AlGaNAs (Pmm2, no. 25) / LDA / electronic DOS in a window of about ±0.2 eV centered on the Fermi energy 0.157 states/eV per atom / mean magnitude of the group velocity on the Fermi surface 4.472 10⁵ m/s
MnTaB$_4$ (R3m, no. 160), biaxially strained by +2% in the (0001) plane, cell otherwise fixed / PBE / electronic DOS in a window of about ±0.2 eV centered on the Fermi energy 0.396 states/eV per atom / spin polarization ratio near the Fermi energy 20.41 % / maximum site-projected spin moment 1.627 Bohr magnetons
ordered Nb$_{0.5}$Ta$_{0.5}$C (P4/mmm, no. 123) / PBEsol / electronic DOS in a window of about ±0.2 eV centered on the Fermi energy 0.329 states/eV per atom / mean magnitude of the group velocity on the Fermi surface 8.650 10⁵ m/s
tantalum(IV) sulfide (P6$_3$/mmc, no. 194), same cell size and shape as TaSe$_2$ / PBE+D3(BJ) / electronic DOS in a window of about ±0.2 eV centered on the Fermi energy 0.813 states/eV per atom
PbSi$_3$C$_6$ (R3m, no. 160) / r²SCAN / electronic DOS in a window of about ±0.2 eV centered on the Fermi energy 0.171 states/eV per atom
NiCoSi$_4$ (R-3m, no. 166), biaxially strained by +3% in the (0001) plane, cell otherwise fixed / PBEsol / electronic DOS in a window of about ±0.2 eV centered on the Fermi energy 0.215 states/eV per atom / energy relative to the unstrained structure 27.89 meV atom⁻¹
VHf$_2$Se$_6$, freestanding sheet, ε$_{biax}$ = -0.5% in plane / PBE / electronic DOS in a window of about ±0.2 eV centered on the Fermi energy 0.515 states/eV per atom / spin polarization ratio near the Fermi energy 82.63 % / maximum site-projected spin moment 1.238 Bohr magnetons / energy relative to the unstrained structure 0.467 meV atom⁻¹ / avg. in-plane σ$_{2D}$ (tension > 0) -0.379 N/m
Nb$_2$CN (P4/mmm, no. 123) / LAK / electronic DOS in a window of about ±0.2 eV centered on the Fermi energy 0.456 states/eV per atom / mean magnitude of the group velocity on the Fermi surface 7.705 10⁵ m/s